When the transition state for diffusion of H into the ferromagnetic Ni(111) surface (the weakest-bound atom of a 14.7 H atoms/nm² adlayer (7 per cell), others kept on the surface, between its most stable site within 2.15 Å below the surface and that 2.15–4.3 Å deep) is calculated with rev-vdW-DF2, the vibrational frequency of H in the fixed host (lower of two modes across the path) is 1659 cm⁻¹ and the vibrational frequency of H in the fixed host (higher of two modes across the path) is 1667 cm⁻¹.